First-principles data

Formula  Symmetry  Case  Functional  Remark  Result
clean 2×1-reconstructed Si(001) surface  -  band of the antisymmetric Si-C stretch of C bonded to four Si (mixed with the bend of SiH bonded to C and two Si; skeletal bend at C bonded to four Si; one mode per cell) at the reacting site after the step SiH2Cl2(g) → SiHCl2* + H* (at the two atoms of one dimer (bare Si and bare C)), 2.4 nm² cell  DFT (PBEsol)  the product may have lower forms  mean internuclear distance r of the bonds taking part in the stretch 1.959 Å
non-crystalline In-Zn oxide of metal composition In:Zn = 2:1  -  O atom (of those within 4 Å) whose 1s level changes most at an O vacancy (charge 0)  r2SCAN with a full core hole  such values missed their lab check; a learned potential made the glass; some sites may ionize in a larger cell; some sites aren't minima in HSE06; some sites include a lasting rearrangement of the glass  O K-edge XANES onset-energy shift relative to the defect-free host at the same atom, averaged over the 7 sites coordinated by 3 In -0.46 eV; E_onset(defect) − E_onset(defect-free) for the O K edge of the same atom, averaged over the 6 sites bound to 3 In and 1 Zn -0.13 eV; O K-edge XANES onset-energy shift relative to the defect-free host at the same atom, averaged over the 5 sites coordinated by 4 In -0.39 eV; site-averaged oxygen K-edge X-ray absorption centroid shift (23 sites, each referenced to the same atom without the defect) -0.09 eV; O K-edge absorption centroid shift relative to the same atom without the defect, minimum over 23 sites -0.43 eV; O K-edge XAS center-of-mass shift relative to the same atom with no defect (top of the range over 23 sites) 0.13 eV
TaN  P-62m  vacancy-mediated migration of Mn, on Ta's site, paired with a vacancy of Ta, rich limits set by the pure elements or spontaneous vacancies, ignoring other compounds  PBEsol on r2SCAN geometries  the same calculation in r2SCAN missed its lab check; may not be converged with the cell's size; diffusion in real samples may be far faster  Q with thermal equilibrium vacancies (Ta-rich limit) 7.62 eV; Q with thermal equilibrium vacancies (N-rich limit) 4.93 eV
single-layer WSe2 nanosheet  -  one impact of a neutral 15 eV Ar atom, incident along the normal, aimed at a point 0.1 Å from the highest W atom, on a line that passes 1.84 Å from Se at the top and 1.87 Å from Se at the top, slab at 0 K  r2SCAN molecular dynamics  not checked against measurements; one trajectory, not a mean  number of substrate bonds left broken 0.00
single H atom on CoSi(100) terminated by both Co and Si, bearing 1.9 C5H5 per nm²  -  1.56 nm² cell  optB88-vdW//rev-vdW-DF2  the same calculation in rev-vdW-DF2 missed its lab check on clean surfaces  ΔEf (vs. H2(g)) -0.25 eV
non-crystalline In-Ga oxide of metal composition In:Ga = 3:1  -  O atom (bonded to 4 In; 3.57 Å from the defect) at interstitial H (charge -1; as a hydroxyl; nearest metals In at 2.4 Å, In at 2.6 Å, In at 2.8 Å, In at 2.8 Å and In at 3.5 Å)  DFT (r2SCAN)  such values missed their lab check; a learned potential made the glass; it may ionize in a larger cell; metals trap two of the electrons, and in HSE06 such forms are almost never as stable as charge +1; includes a lasting rearrangement of the glass  ¹⁷O quadrupole coupling C_Q (eQV_zz/h) -2.02 MHz; electric field gradient asymmetry parameter 0.38
wurtzite ZnO  P6₃mc  Tc dopant on a Zn site, M_tot = 2 μ_B at q = +3, M_tot = 1 μ_B at q = +2  DFT (r2SCAN)  the spin is unsure  configuration coordinate displacement ΔQ for the +3/+2 transition 2.08 amu^½ Å; maximum atomic displacement between charge states +3 and +2 0.10 Å
an O vacancy near the interface of amorphous SiO2 on β-Ga2O3(-201)  -  5.8 Å into the amorphous SiO2 from interface 2, at a site bonded to 2 Si  TASK  one site in one model; shallow levels aren't counted  equilibrium charge state for EF at EV of β-Ga2O3 2 e; favored defect charge state with the Fermi level at EC of β-Ga2O3 0.00 e